Calculated properties

## La$_2$STe$_2$ (010) (Cmc2$_1$), 8.8 Å thin film
rev-vdW-DF2 results
ionization potential: 4.14 eV